DFT results

When Be3 Ru1 (#225) is calculated with r²SCAN, the magnetic moment is 0.0 Bohr magnetons per atom. When Lu4 Re1 Ru1 (#123) is calculated with r²SCAN, the magnetic moment is 0.0 Bohr magnetons per atom. We ran r²SCAN on H3 V2 Zr1 (#160) (remark: the magnetic order is undecided) and found that its magnetic moment is 0.0 Bohr magnetons per atom. We ran r2SCAN+rVV10 on Cd2 O6 Te1 Zn1 (#142) and found that its magnetic moment is 0.0 Bohr magnetons per atom. When Sr2Pb3 (P4/mbm) is calculated with r²SCAN, the magnetic moment is 0.0 Bohr magnetons per atom. When C1 Ga2 La1 Tc2 (#123) is calculated with r²SCAN, the magnetic moment is 0.0 Bohr magnetons per atom. We ran GGA-PBEsol on Al1 B1 Mo2 (#194) and found that its magnetic moment is 0.0 Bohr magnetons per atom. We ran GGA-PBE on copper tantalum telluride (#215) and found that its magnetic moment is 0.0 Bohr magnetons per atom. When antiperovskite Ca3PbN is calculated with GGA-PBEsol, the magnetic moment is 0.0 Bohr magnetons per atom. We ran HSE on CsSbO(OH)4 (I-4) and found that its magnetic moment is 0.0 Bohr magnetons per atom. When BaBeF4 (I41/a) is calculated with r²SCAN, the magnetic moment is 0.0 Bohr magnetons per atom. We ran r2SCAN+rVV10 on Ba4 Pt1 Se3 (#221) and found that its magnetic moment is 0.0 Bohr magnetons per atom. We ran r2SCAN+rVV10 on Al1 Ca1 Ge1 (#187) and found that its magnetic moment is 0.0 Bohr magnetons per atom. When I3 N1 O2 Rb4 (#5) is calculated with r²SCAN, the magnetic moment is 0.0 Bohr magnetons per atom. We ran r2SCAN+rVV10 on Al3 La1 Ni2 (#191) and found that its magnetic moment is 0.0 Bohr magnetons per atom. When As3 Cs1 Zn4 (#123) is calculated with r²SCAN, the magnetic moment is 0.0 Bohr magnetons per atom. We ran r2SCAN+rVV10 on Mo1 O5 Te1 (#4) and found that its magnetic moment is 0.0 Bohr magnetons per atom. When CuMo3Te3I (P-1) is calculated with r2SCAN+D4, the magnetic moment is 0.0 Bohr magnetons per atom. We ran HSE06+D3 on Cd(NH3)2Br2 (Cmm2) and found that its magnetic moment is 0.0 Bohr magnetons per atom. We ran r2SCAN+rVV10 on MgAgAs-type ScAuSn and found that its magnetic moment is 0.0 Bohr magnetons per atom. When Hf1 Si2 Zr1 (#38) is calculated with r2SCAN+rVV10, the magnetic moment is 0.0 Bohr magnetons per atom. When KCuTe2 (P4/nmm) is calculated with LDA, the magnetic moment is 0.0 Bohr magnetons per atom. When sodium hydrogen selenide (#160) is calculated with r²SCAN, the magnetic moment is 0.0 Bohr magnetons per atom. We ran HSE on Cu1 Nb1 Se4 Tl2 (#5) and found that its magnetic moment is 0.0 Bohr magnetons per atom.